Computed values

We ran DFT-r2SCAN on F4MgSr [Cmcm] and found that its compression modulus is 59 GPa.
When 4H-Br2Cd is calculated with r²SCAN+rVV10, the compression modulus is 21 GPa.